We ran r2SCAN+rVV10 on a free-standing (011) film of 7 cation layers cut from antipolar orthorhombic (Pbca) Hf0.5Zr0.5O2 (indexed on a 10.0 × 5.2 × 5.1 Å cell, Hf and Zr in alternate planes, bare) (remark: the same calculation in HSE06 missed its lab check; the k-mesh can miss a band edge) and found that its ionisation energy (from the bulk band edge, face with the higher vacuum level) is 6.96 eV and its ionisation energy (from the bulk band edge, face with the lower vacuum level) is 6.92 eV.

We ran r2SCAN+rVV10 on a vacuum-separated HfO₂ (001) slab containing 5 cation planes and constructed from the antipolar orthorhombic structure (space group Pbca) (indices defined for lattice constants 10.0, 5.2, 5.0 Å, nothing adsorbed) (remark: the same calculation in HSE06 missed its lab check; the k-mesh can miss a band edge) and found that its ionisation energy (from the bulk band edge, mean of both faces) is 7.86 eV.

We ran HSE06 on r2SCAN+rVV10 geometries on an unsupported 6-cation-layer (001) slab cleaved from ferroelectric o-ZrO₂ (Pca21) (polar along c, added Cl⁻/H⁺ ion pairs at 1 per 27 Å² cell, anion on the positive face and cation on the negative) (remark: not checked against measurements; sensitive to the arrangement of H; the k-mesh can miss a band edge) and found that its ionisation energy (polarization's positive face) is 7.53 eV, its ionisation energy (polarization's negative face) is 7.20 eV, its electron affinity (polarization's positive face) is 3.06 eV, its electron affinity (polarization's negative face) is 2.73 eV and its calculated band gap (counting any surface states) is 4.5 eV.